First-principles data

crystal & symmetry & case & functional & remark & ΔE vs. the undeformed cell [meV atom⁻¹] \\
\hline
Ti2ZrN3 & I4/mmm & -2.25% axial strain in the [110] direction & BLYP & doubtful & 7.870 \\